First-principles data

Calculations on Cu5 Rh1 (10-10) (R32, no. 155) (7.6 Å thin film) with MACE-MPA-0 (machine-learned potential) yield a surface energy of 1.63 J/m².
Calculations on the (110) surface of YZrZn2 (Fm-3m) (7.2 Å film) with PBEsol yield a surface energy of 1.40 J/m².
Calculations on In4 Sb1 Se3 (100) (I4/mmm, no. 139) (8.8 Å thin film) with HSE06 (remark: doubtful: it includes the strain energy of another functional's geometry) yield a surface energy of 0.28 J/m².
With optPBE-vdW, we obtain for Hf3 Zn2 (101) (P4/mmm, no. 123) (12.7 Å thin film) (remark: doubtful: it includes the strain energy of another functional's geometry) a surface energy of 1.88 J/m².
With HSE06, we obtain for As2 Ni8 Sn1 (100) (P-1, no. 2) (4.1 Å thin film) (remark: doubtful: it includes the strain energy of another functional's geometry) a surface energy of 1.51 J/m².
Calculations on N2 Ta1 Y1 (10-10) (R-3m, no. 166) (5.6 Å thin film) with r2SCAN yield a surface energy of 2.14 J/m².
With PBEsol, we obtain for Au5 Ga2 Zn2 (110) (C2/m, no. 12) (7.8 Å thin film) a surface energy of 0.69 J/m².
Calculations on Mo2 Ni1 W3 (010) (Amm2, no. 38) (9.7 Å thin film) with PBEsol yield a surface energy of 3.39 J/m².
Calculations on Bi1 In2 Sr1 (100) (Pmmn, no. 59) (7.3 Å thin film) with vdW-DF2 (remark: doubtful: it includes the strain energy of another functional's geometry) yield a surface energy of 0.34 J/m².
Calculations on the (010) surface of Al5P3As2 (Cm) (5.9 Å film) with PBEsol yield a surface energy of 0.97 J/m².
With r2SCAN, we obtain for Ge1 Ru1 Si1 (100) (P4/nmm, no. 129) (10.2 Å thin film) a surface energy of 1.23 J/m².
With HSE03, we obtain for the (110) surface of SrMgLaIn (F-43m) (5.6 Å film) (remark: doubtful: it includes the strain energy of another functional's geometry) a surface energy of 0.57 J/m².
With r2SCAN, we obtain for Ti2 W1 (010) (P21/m, no. 11) (8.9 Å thin film) a surface energy of 2.22 J/m².
With mBEEF, we obtain for Cu1 Mg4 Zn1 (100) (I422, no. 97) (6.5 Å thin film) (remark: doubtful: it includes the strain energy of another functional's geometry) a surface energy of 1.02 J/m².
With PET-MAD-S 1.6 (machine-learned potential), we obtain for Br2 Cl4 Cs2 Sn1 (100) (I4/mmm, no. 139) (15.0 Å thin film) a surface energy of 0.12 J/m².
With r2SCAN, we obtain for the (100) surface of Ti4NbGa3 (I4/mmm) (8.7 Å film) a surface energy of 1.95 J/m².
With PBEsol, we obtain for Ca1 S2 Y1 (11-20) (P63/mmc, no. 194) (7.7 Å thin film) a surface energy of 1.09 J/m².
Calculations on La1 O1 Se2 Te1 (100) (P4/nmm, no. 129) (6.2 Å thin film) with PBEsol yield a surface energy of 0.63 J/m².
Calculations on Al3 Mo2 V2 (0001) (R-3m, no. 166) (18.4 Å thin film) with AM05 (remark: doubtful: it includes the strain energy of another functional's geometry) yield a surface energy of 2.32 J/m².
Calculations on Cr4 Mo3 (110) (I4/mmm, no. 139) (10.5 Å thin film) with LDA (remark: doubtful: it includes the strain energy of another functional's geometry) yield a surface energy of 3.33 J/m².
Calculations on the (11-20) surface of Ru2CoNi3 (P3m1) (5.2 Å film) with r2SCAN (remark: doubtful: it includes the strain energy of another functional's geometry) yield a surface energy of 2.63 J/m².
With r2SCAN, we obtain for Ag2 Ir1 Zn8 (001) (Immm, no. 71) (11.4 Å thin film) a surface energy of 1.02 J/m².
Calculations on the (001) surface of LiUN2 (I41/amd) (13.8 Å film) with PBEsol+SOC (remark: doubtful) yield a surface energy of 0.90 J/m².
With MACE-MPA-0 (machine-learned potential), we obtain for Li1 O3 Ru1 (001) (Pnma, no. 62) (5.0 Å thin film) a surface energy of 0.90 J/m².